Computed values

| formula | system | method | remark | apparent reaction barrier measured from the isolated neutral dangling bond and gaseous H2 [eV] |
|---|---|---|---|---|
| N dangling bond (backed by two Si) near the interface of Si3N4 on GaN(1-100) | 3.4 Å into the amorphous Si3N4 from interface 2, total charge 0, reaction: N• + H2 → N-H + H | hybrid DFT (HSE06) | one path at one site in one model; the released atom ends up bonded, not free; more than one step, with one saddle converged; not checked against measurements | 0.66 |